Task: estimate the r²SCAN result for the point defect Ru_Al[0] (8-fold site) in tetragonal Al3CoRu2 (space group P4/nmm) (24-atom cell) (remark: doubtful).
Answer: total spin moment m_s of the cell 2.323 μ_B